DFT results

Within RPBE ΔSCF on r2SCAN+rVV10 geometries, a surface Ru atom (bonded to O and 9 Ru, and to O of the adsorbate; 1.1 Å below the adsorbate-free surface's top heavy atom) beside adsorbed atomic O on (2×2)-O/Ru(0001) (0.25 ML, hcp hollow) (at a coverage of 0.99/nm²) (remark: a bond of the surface opens) is found to have a Ru 3d5/2 binding energy (referenced to the Fermi level, calibrated to one measured line) of 280.29 eV and an EB(Ru 3d5/2) − EB(substrate Ru 3d5/2) of 0.30 eV. A surface Ru atom (bonded to 6 Al and 4 Ru, and to C and Al of the adsorbate; 0.2 Å above the adsorbate-free surface's top heavy atom) beside reacted AlMe2Cl (split into C2H6Al (on Ru) and Cl (on Al and Ru)) on bare RuAl(110) (coverage 1.00 per nm²) was studied in r2SCAN ΔSCF on r2SCAN+rVV10 geometries (remark: its lab check passed, but had no case like this; its calibration, in a metal, may not carry over; other products may be lower), where its Ru 3d5/2 binding energy (referenced to the Fermi level, calibrated to one measured line) equals 278.90 eV.